First-principles data

Q: What does r²SCAN give for Ni2NbB4 (space group No. 71)?
A: The elastic stiffness C11 is 570 GPa, the elastic stiffness C12 is 151 GPa, the elastic stiffness C13 is 134 GPa, the elastic stiffness C22 is 483 GPa, the elastic stiffness C23 is 143 GPa and the elastic stiffness C33 is 594 GPa.

Task: estimate the r²SCAN result for Al4Zn2Zr3 (space group No. 12).
Answer: color coordinate L* 74, a* value 1, colour coordinate b* 4 and colour coordinate C* (CIELAB) 4

Q: What does HSE give for Nd2PrCs3Te6 (space group No. 12) (remark: 4f levels left out)?
A: The computed direct gap E_g^dir is 2.41 eV, the computed E_g (with SOC) is 1.60 eV and the computed smallest same-k valence-to-conduction gap with SOC is 2.29 eV.

Task: estimate the r²SCAN+U result for PuInK2Cl6 (space group No. 14).
Answer: avg. Bader vol. (K) 22.4 Å³, avg. Bader vol. (In) 31.6 Å³, avg. Bader vol. (Pu) 20.5 Å³ and avg. Bader vol. (Cl) 36.7 Å³

Task: estimate the r²SCAN+rVV10 result for PtPS4 (space group No. 2).
Answer: 5d-projected electron count per Pt site in the occupied bands 8.5, occupied Pt 5d band center relative to the Fermi level -2.69 eV, 3p-projected electron count per P site in the occupied bands 2.8, 3p-projected electron count per S site in the occupied bands 4.4 and occupied S 3p band center relative to the Fermi level -3.11 eV

Q: What does r²SCAN+rVV10 give for C20H10N4O2 (space group P-1)?
A: The elastic stiffness C11 is 22.2 GPa, the elastic stiffness C12 is 13.5 GPa, the elastic stiffness C13 is 11.5 GPa, the elastic stiffness C22 is 51.2 GPa, the elastic stiffness C23 is 6.2 GPa and the elastic stiffness C33 is 47.7 GPa.

Task: estimate the r²SCAN result for AlSc4N3 (space group No. 194).
Answer: absorptive part of the interband relative permittivity at 3 eV 6.7 and absorptive part of the interband relative permittivity at 5 eV 6.4

Q: What does r²SCAN give for Pd5Ca4P5 (space group No. 63)?
A: The 4d-projected electron count per Pd site in the occupied bands is 9.3, the occupied Pd 4d band center relative to the Fermi level is -3.49 eV, the 3p-projected electron count per P site in the occupied bands is 4.1 and the occupied P 3p band center relative to the Fermi level is -3.62 eV.

Task: estimate the r²SCAN+U result for BaTi6O12 (space group C2/m).
Answer: saturation magnetic polarisation J_s 0.10 T

Q: What does r²SCAN give for ZnAgLa4 (space group No. 123)?
A: The shear modulus of elasticity is 21.4 GPa, the modulus of elasticity in tension is 53.7 GPa, the transverse contraction ratio is 0.25, the ρ is 6.52 g/cm^3, the modulus of hydrostatic compression is 36.2 GPa and the universal elastic anisotropy index is 0.43.

Q: What does r²SCAN+rVV10 give for Al2CoSe4 (space group No. 166)?
A: The basal-plane hole effective mass is 0.81 m0.

Q: What does r²SCAN give for Zn5PdMg6 (space group No. 10)?
A: The color coordinate L* is 93, the a* value is 1, the colour coordinate b* is 2 and the colour coordinate C* (CIELAB) is 2.

Task: estimate the r²SCAN result for CuPd4Sc3 (space group No. 166) (remark: elastically unstable).
Answer: ρ 7.80 g/cm^3

Task: estimate the r²SCAN result for Sn5GaMn6Sc (space group No. 187).
Answer: Mn NQCC (absolute value) 37.8 MHz, highest NQR transition frequency for Mn 10.7 MHz, EFG tensor eigenvalue V_zz for Ga -9.49 ×10²¹ V/m², η_Q(Ga) 0.36, Ga NQCC (absolute value) 39.3 MHz and highest NQR transition frequency for Ga 20.1 MHz

Q: What does r²SCAN give for Zn2P2O7 (zinc pyrophosphate) (space group No. 2)?
A: The EFG tensor eigenvalue V_zz for Zn is -5.90 ×10²¹ V/m², the η_Q(Zn) is 0.80, the Zn NQCC (absolute value) is 17.4 MHz, the highest NQR transition frequency for Zn is 4.75 MHz, the EFG tensor eigenvalue V_zz for P is 6.47 ×10²¹ V/m² and the η_Q(P) is 0.24.

Q: What does r²SCAN give for AlIrNiMn (space group No. 216)?
A: The plasma energy ħω_p is 5.09 eV, the square root of the mean-square Fermi velocity is 7.71 ×10⁵ m/s, the ρ·λ is 15.9 ×10⁻¹⁶ Ω m² and the current spin polarization is 98 %.

Task: estimate the r²SCAN result for Ba8Fe3N8 (space group C2/m).
Answer: avg. Bader vol. (Ba) 27.4 Å³, avg. Bader vol. (Fe) 19.4 Å³ and avg. Bader vol. (N) 18.0 Å³

Task: estimate the r²SCAN+rVV10 result for LiTl2USe4 (space group P2/m).
Answer: average net Bader charge per Li atom 0.90 e, average net Bader charge per Tl atom 0.55 e, average net Bader charge per U atom 1.97 e and average net Bader charge per Se atom -1.00 e

Q: What does r²SCAN give for NiCr3P2 (space group No. 26)?
A: The electronic density of states at the Fermi level N(E_F) is 0.49 per eV per atom.

Q: What does r²SCAN give for CrCo14Ni (space group P4/mmm)?
A: The E_f is 0.06 eV per atom.

Task: estimate the r²SCAN result for NiSc5Te2 (space group No. 55).
Answer: magnetization M 0.00 Bohr magnetons per atom

Q: What does r²SCAN give for Ru5PdGa6 (space group Immm)?
A: The reflectance at 450 nm is 43 %, the reflectance at 550 nm is 44 %, the reflectance at 633 nm is 38 % and the reflectance at 650 nm is 38 %.

Task: estimate the r²SCAN result for BiPd6Mg (space group No. 123).
Answer: bare conduction-electron plasma energy E_p 4.01 eV, unscreened plasma energy (minimum over polarisation directions) 3.85 eV, negative of the ratio of the real to the imaginary part of the permittivity at 633 nm 0.21, solar absorptance of an opaque sample 38 %, daylight transmittance of a 10 nm film 18 % and hyperbolic bandwidth 0.00 eV

Q: What does r²SCAN give for VCoAs (space group Pnma)?
A: The slope of E_g versus pressure is -0.5 meV/GPa, the computed change in band gap per unit volumetric strain is 0.09 eV, the computed rate of change of the minimum vertical gap with the natural logarithm of volume is 0.95 eV, the log-log slope of magnetic moment versus volume is 2.23 and the modulus of hydrostatic compression is 170 GPa.

Q: What does r²SCAN+U give for CoMnIO6 (space group P-31c)?
A: The avg. Bader vol. (Co) is 7.1 Å³, the avg. Bader vol. (Mn) is 10.1 Å³, the avg. Bader vol. (I) is 8.6 Å³ and the avg. Bader vol. (O) is 12.2 Å³.

Q: What does r²SCAN+rVV10 shifted to the HSE06 gap give for Fr2RbCmCl6 (space group No. 225)?
A: The long-wavelength refractive index is 1.64, the electronic contribution to the dielectric constant is 2.70, the refractive index at 589 nm is 1.66, the V-number is 44, the direct-transition absorption onset at α = 1 × 10⁴ cm⁻¹ is 5.94 eV and the computed absorption threshold measured from the band-gap energy is 0.24 eV.

Q: What does r²SCAN give for ZnTi4C2S (space group No. 187)?
A: The absorptive part of the interband relative permittivity at 0.5 eV is 47, the absorptive part of the interband relative permittivity at 0.75 eV is 41, the absorptive part of the interband relative permittivity at 1 eV is 34, the absorptive part of the interband relative permittivity at 1.25 eV is 25, the absorptive part of the interband relative permittivity at 1.5 eV is 18 and the absorptive part of the interband relative permittivity at 2 eV is 15.

Q: What does r²SCAN+rVV10 give for Rb2HgZrCl6 (space group R-3)?
A: The basal-plane hole effective mass is 1.7 m0 and the effective mass of holes in the c direction is 2.5 m0.

Task: estimate the r²SCAN+rVV10 shifted to the HSE06 gap result for PaKAs2 (space group No. 166).
Answer: computed absorption threshold measured from the band-gap energy 0.09 eV, direct-transition absorption onset at α = 10 × 10⁴ cm⁻¹ 2.15 eV, α_direct at λ = 589 nm 3.8 per μm and limiting efficiency of a 0.5-micrometre-thick solar cell based on the direct absorption spectrum 21.1 %

Task: estimate the r²SCAN+rVV10 result for NH4CH2NS2 (space group Pca21).
Answer: elastic stiffness C11 23.4 GPa, elastic stiffness C12 10.4 GPa, elastic stiffness C13 12.9 GPa, elastic stiffness C22 23.7 GPa, elastic stiffness C23 9.8 GPa and elastic stiffness C33 33.7 GPa

Q: What does r²SCAN give for GaNi2Ta2 (space group No. 65)?
A: The mean imaginary part of the interband dielectric function from 800 to 2500 nm is 35.

Task: estimate the r²SCAN+rVV10 result for the 121Sb Mössbauer spectrum of SnGeSb2 (space group No. 166).
Answer: antimony isomer shift referenced to InSb -1.60 mm/s, Sb quadrupole coupling constant -0.21 mm/s, EFG tensor eigenvalue V_zz for Sb 0.47 ×10²¹ V/m² and η_Q(Sb) 0.00